Computed values

compound	system	functional	remark	quadrupole coupling C_Q of ⁶⁷Zn [MHz]
low-density amorphous InGaZnO$_4$ (4.75 g/cm³)	Zn atom (bonded to 4 O at 1.90 to 2.09 Å), defect-free, quenched sample 2	r2SCAN with semicore states	such values missed their lab check; a learned potential made the glass	23.3